First-principles data

| compound | space group | theory | shear modulus G [GPa] | Young modulus [GPa] | negative ratio of transverse to axial strain | D_calc [g/cc] | K [GPa] | universal anisotropy factor A_U |
|---|---|---|---|---|---|---|---|---|
| Sc₄Bi₃Se | Cmmm, no. 65 | r²SCAN+rVV10 | 41.8 | 105 | 0.25 | 7.32 | 70.0 | 0.86 |
| Ba₂Zr₃S₈ | C2/m, no. 12 | r²SCAN+rVV10 | 14.2 | 39.2 | 0.38 | 3.76 | 52.1 | 5.7 |
| SnTe₃ | P4/mmm, no. 123 | r²SCAN+rVV10 | 13.2 | 36.4 | 0.38 | 6.55 | 50.3 | 16 |
| Cr2TiO5 | Cmcm | r²SCAN+U | 94.0 | 242 | 0.29 | 4.35 | 189 | 0.82 |
| Sr₂Pt₄Ga₃Sn | P4̄m2, no. 115 | r2SCAN | 18.1 | 51.2 | 0.42 | 10.3 | 103 | 5.6 |
| Sr₂Cu(SeO₃)₂Cl₂ | P2₁/c, no. 14 | r2SCAN | 26.9 | 69.3 | 0.29 | 4.42 | 52.8 | 0.83 |
| Ba₃Bi₂MgO₉ | P3̄m1, no. 164 | r2SCAN | 75.3 | 186 | 0.23 | 7.47 | 116 | 0.04 |
| MgPt₅Ge | P4/mmm, no. 123 | r2SCAN | 78.6 | 209 | 0.33 | 16.1 | 201 | 0.37 |
| CaMg₂Rh₂ | P4/mbm, no. 127 | r2SCAN | 39.7 | 103 | 0.30 | 5.47 | 84.9 | 0.07 |
| V₈Al₄C₃N | P3̄m1, no. 164 | r2SCAN | 138 | 332 | 0.20 | 5.00 | 187 | 0.10 |
| Y₃Co₂Ga₉ | Immm, no. 71 | r2SCAN | 69.1 | 167 | 0.21 | 7.00 | 95.4 | 0.22 |
| Mg₂IrAg₂ | I4/mmm, no. 139 | r2SCAN | 46.2 | 120 | 0.30 | 9.22 | 98.7 | 1.2 |
| SmMn₆Ge₆ | P6/mmm, no. 191 | r2SCAN | 92.0 | 223 | 0.21 | 7.92 | 128 | 0.13 |
| Hf3Ni4As4 | Pm | r2SCAN | 70.4 | 183 | 0.30 | 10.2 | 149 | 0.09 |
| Ti₅NbN₆ | C2/m, no. 12 | r2SCAN | 191 | 474 | 0.24 | 5.94 | 301 | 0.22 |
| ZrCuSn | Pnma | r2SCAN | 56.6 | 147 | 0.30 | 8.12 | 121 | 0.76 |